r2SCAN gives CuMoO4 in P-1 a bulk/shear modulus ratio of 1.93, a longitudinal wave velocity of 4.92 km/s, a S-wave velocity V_S of 2.72 km/s, a mean sound velocity v_m of 3.03 km/s, a Debye temperature θ_D of 394 K and a minimum lattice contribution to the thermal conductivity of 1.1 W/(m·K).

r²SCAN with spin–orbit coupling gives Li2AgInCl6 in R3 an energy separation of the spin-split valence bands of 27 meV and a CB spin splitting of 0.00 meV.